Computed values

[r2SCAN+rVV10] InGeTe3 [P-31m, trigonal]: relative change in cell parameter a (%) for a relative volume change of 1% = 0.15, Δc/c_0 in percent at a ΔV/V_0 of 1% = 0.71